- hexagonal CeNiAl [P$\bar{6}$2m]: phonons alone in r²SCAN, at 300 K electron MFP at 300 K from r²SCAN 4.2 nm
- ScMgPdAl [F-43m]: phonons alone in r²SCAN, at 300 K electron MFP at 300 K from r²SCAN 15.4 nm
- tetragonal NbGeAs [P4/nmm]: phonons alone in r²SCAN, at 300 K electron MFP at 300 K from r²SCAN 5.9 nm
- cubic Li$_{2}$OsSi [F$\bar{4}$3m]: phonons alone in r²SCAN, at 300 K electron MFP at 300 K from r²SCAN 10.9 nm
- AuCu3-type ScGa$_{3}$: phonons alone in r²SCAN, at 300 K electron MFP at 300 K from r²SCAN 8.2 nm
- NiZn [I41/amd]: phonons alone in r²SCAN, at 300 K electron MFP at 300 K from r²SCAN 13.7 nm
- rhombohedral LiRh$_{4}$AlGe$_{2}$ [R$\bar{3}$m]: phonons alone in r²SCAN, at 300 K electron MFP at 300 K from r²SCAN 23.7 nm
- trigonal KBaCu$_{2}$Sb$_{2}$ [P$\bar{3}$m1]: phonons alone in r²SCAN, at 300 K electron MFP at 300 K from r²SCAN 19.0 nm
- orthorhombic NbPS [Immm]: phonons alone in r²SCAN, at 300 K electron MFP at 300 K from r²SCAN 3.2 nm
- tetragonal HfGeTe [P4/nmm]: phonons alone in r²SCAN, at 300 K electron MFP at 300 K from r²SCAN 18.1 nm
- Lu3Si5H [P-62m]: phonons alone in r²SCAN, at 300 K electron MFP at 300 K from r²SCAN 13.5 nm
- rock-salt InAs [Fm-3m]: phonons alone in r²SCAN, at 300 K electron MFP at 300 K from r²SCAN 3.2 nm
- Rb2Pd2TlBi [Pm]: phonons alone in r²SCAN, at 300 K electron MFP at 300 K from r²SCAN 7.9 nm
- tetragonal RbZn$_{2}$Sb$_{2}$ [I4/mmm]: phonons alone in r²SCAN, at 300 K electron MFP at 300 K from r²SCAN 8.0 nm
- tetragonal NbSiAs [P4/nmm]: phonons alone in r²SCAN, at 300 K electron MFP at 300 K from r²SCAN 13.3 nm
- orthorhombic Ca$_{2}$GaGe [Amm2]: phonons alone in r²SCAN, at 300 K electron MFP at 300 K from r²SCAN 10.3 nm
- CsCl-type OsSi: phonons alone in r²SCAN, at 300 K electron MFP at 300 K from r²SCAN 38.5 nm
- Re3Os4N [P-6m2]: phonons alone in r²SCAN, at 300 K electron MFP at 300 K from r²SCAN 4.9 nm
- C14 ZrAl$_{2}$: phonons alone in r²SCAN, at 300 K electron MFP at 300 K from r²SCAN 14.0 nm
- cubic NiBi$_{2}$ [Fm$\bar{3}$m]: phonons alone in r²SCAN, at 300 K electron MFP at 300 K from r²SCAN 12.8 nm
- tetragonal ThCo$_{2}$B$_{2}$ [I4/mmm]: phonons alone in r²SCAN, at 300 K electron MFP at 300 K from r²SCAN 10.8 nm
- NiCd4 [Im-3m]: phonons alone in r²SCAN, at 300 K electron MFP at 300 K from r²SCAN 16.4 nm
- tetragonal LuCdIn$_{2}$ [P4/mmm]: phonons alone in r²SCAN, at 300 K electron MFP at 300 K from r²SCAN 17.3 nm
- orthorhombic NbW [Cmmm]: phonons alone in r²SCAN, at 300 K electron MFP at 300 K from r²SCAN 8.4 nm